DFT results

When CoAg (R-3m) (+1.5% uniaxial strain along [0001]) is calculated with DFT-PBEsol, the mean lateral strain ε_lat is -0.320 %.

We ran DFT-PBE on Hf2ZrBC2 (P3m1, No. 156) (+2% strain applied along the [0001] axis) and found that its mean lateral strain ε_lat is -0.488 %.

We ran DFT-r2SCAN on CdSc2Te4 (I-4, No. 82) (-1.5% strain applied along the [001] axis) and found that its mean lateral strain ε_lat is 0.594 %.

When lutetium scandium oxide (LuScO3) (R3m, No. 160) (+3% strain applied along the [0001] axis) is calculated with DFT-PBEsol, the mean lateral strain ε_lat is -0.730 %.

When Cd4ZnSe4Te (R3m, No. 160) (-2% strain applied along the [0001] axis) is calculated with DFT-PBE, the mean lateral strain ε_lat is 0.613 %.

We ran PBE+D3(BJ) on In8Te3Se3S2 (P3m1, No. 156) (-2.4% strain applied along the [1-100] axis) and found that its mean lateral strain ε_lat is 0.628 %.

When HfSnS3Se (P3m1) (-1.2% uniaxial strain along [1-100]) is calculated with rev-vdW-DF2, the mean lateral strain ε_lat is 0.280 %.

When Ba2HfTaO6 (P4/mmm) (-1.2% uniaxial strain along [001]) is calculated with DFT-PBE, the mean lateral strain ε_lat is 0.243 %.

We ran DFT (LDA) on ordered Ge0.9Si0.1 (R3m, No. 160) (-2% strain applied along the [11-20] axis) and found that its mean lateral strain ε_lat is 0.394 %.

We ran DFT-r2SCAN on ordered Si0.5Ge0.3Sn0.2 (R3m, No. 160) (-2.4% strain applied along the [0001] axis) and found that its mean lateral strain ε_lat is 0.451 %.

When ordered In0.2Al0.8P (R3m, No. 160) (-3% strain applied along the [0001] axis) is calculated with DFT-PBE, the mean lateral strain ε_lat is 0.666 %.

When MnCo (P-6m2, No. 187) (-3% strain applied along the [0001] axis) is calculated with DFT-r2SCAN, the mean lateral strain ε_lat is 0.781 %.

When Sb2MnFeO6 (R3, No. 146) (+2% strain applied along the [0001] axis) is calculated with DFT-PBEsol, the mean lateral strain ε_lat is -0.104 %.

When Ru2HgSi (P4/mmm) (-2.4% uniaxial strain along [110]) is calculated with DFT-PBEsol, the mean lateral strain ε_lat is 0.921 %.

When Zn5S2Se2Te (I-4m2) (+2% uniaxial strain along [001]) is calculated with DFT-PBEsol, the mean lateral strain ε_lat is -0.716 %.

We ran DFT-PBEsol on LaNi2Ge2 (I4/mmm, No. 139) (+0.5% strain applied along the [001] axis) and found that its mean lateral strain ε_lat is -0.163 %.

When WMoS3Se (P3m1, No. 156) (-3% strain applied along the [0001] axis) is calculated with PBE+D3(BJ), the mean lateral strain ε_lat is 0.164 %.

When K2TaSbO6 (P4/mmm, No. 123) (+3% strain applied along the [110] axis) is calculated with DFT-r2SCAN, the mean lateral strain ε_lat is -0.676 %.

We ran DFT-PBEsol on Ag6TeSe5 (P3m1, No. 156) (-1.5% strain applied along the [0001] axis) and found that its mean lateral strain ε_lat is 0.481 %.

When titanium(IV) oxide (TiO2) (P3_121, No. 152) (-0.75% strain applied along the [0001] axis) is calculated with DFT-PBE, the mean lateral strain ε_lat is 0.320 %.

When Ti2WMoTe8 (P-6m2, No. 187) (-0.8% strain applied along the [1-100] axis) is calculated with rev-vdW-DF2, the mean lateral strain ε_lat is 0.239 %.

When B3As2Sb (P3m1, No. 156) (-0.8% strain applied along the [0001] axis) is calculated with DFT-PBEsol, the mean lateral strain ε_lat is 0.103 %.

When KRu4O8 (I4/m, No. 87) (+1% strain applied along the [001] axis) is calculated with DFT-PBE, the mean lateral strain ε_lat is -0.342 %.

When Mg3SSe2 (P3m1, No. 156) (-1% strain applied along the [11-20] axis) is calculated with DFT-PBE, the mean lateral strain ε_lat is 0.329 %.